| Crystal | Space group | Case | Functional | Remark | Result |
|---|---|---|---|---|---|
| rutile TiO2 | P42/mnm | Hg on Ti's site, net spin 0 μB at charge +2 and 1 μB at charge +1 | HISS | one charge is never the lowest (negative U); depends on the cell's size; this method missed its lab check | (+2/+1) double donor level above the valence band 1.30 eV; (+2/+1) double donor level below the conduction band 2.85 eV |
| gaseous SiCl3(NH2) | - | name: aminotrichlorosilane | binary-encounter-Bethe (BEB) theory on G0W0 levels//ωB97X-D3(BJ) | not checked against measurements | electron-impact total ionization cross section (TICS) at 12 eV 0.123 Å²; electron-impact total ionization cross section (TICS) at 15 eV 1.80 Å²; electron-impact total ionization cross section (TICS) at 20 eV 5.47 Å²; electron-impact total ionization cross section (TICS) at 30 eV 10.5 Å²; electron-impact total ionization cross section (TICS) at 50 eV 14.6 Å²; electron-impact total ionization cross section (TICS) at 70 eV 15.3 Å² |